First-principles data

Ti (P63/mmc), interstitial F, under 1 bar of F2, if no compound forms by r2SCAN+rVV10 on rescaled r2SCAN geometries (remark: not checked against measurements; beyond the dilute limit, so only a formal value) => base-10 logarithm of the solid solubility of fluorine at 100 °C in atoms per matrix atom 50.4, base-10 logarithm of the solid solubility of fluorine at 400 °C in atoms per matrix atom 26.0, base-10 logarithm of the solid solubility of fluorine at 800 °C in atoms per matrix atom 14.8
RuAl (Pm-3m), F interstitial (F_i), HF and H2 partial pressures of 1 bar each, compound formation neglected by r2SCAN meta-GGA (remark: not checked against measurements) => base-10 logarithm of the solid solubility of fluorine at 100 °C in atoms per matrix atom -53.2, base-10 logarithm of the solid solubility of fluorine at 400 °C in atoms per matrix atom -31.2, base-10 logarithm of the solid solubility of fluorine at 800 °C in atoms per matrix atom -20.9
TiSi (Pnma), interstitial F, under 1 bar each of HF and H2, if no compound forms by PBEsol on rescaled r2SCAN geometries (remark: not checked against measurements) => base-10 logarithm of the solid solubility of fluorine at 100 °C in atoms per matrix atom -36.5, base-10 logarithm of the solid solubility of fluorine at 400 °C in atoms per matrix atom -22.5, base-10 logarithm of the solid solubility of fluorine at 800 °C in atoms per matrix atom -15.9
RuSi (Pm-3m), F interstitial (F_i), F2 partial pressure of 1 bar, provided no compound precipitates by RPBE on rescaled r2SCAN geometries (remark: not checked against measurements) => base-10 logarithm of the solid solubility of fluorine at 100 °C in atoms per matrix atom -40.5, base-10 logarithm of the solid solubility of fluorine at 400 °C in atoms per matrix atom -24.2, base-10 logarithm of the solid solubility of fluorine at 800 °C in atoms per matrix atom -16.7